Compound & Symmetry & Method & Atomic volume [Å3/atom] \\
\hline
V2O11Se2 & C2/c & DFT-r2SCAN & 13 \\
VLaOS2 & C2/m & DFT-r2SCAN & 18 \\